Task: estimate the DFT (r2SCAN) result for MgHgZn2Te4 in I-42m.
Answer: mean electronic relative permittivity 7.819 and long-wavelength refractive index (mean over directions) 2.796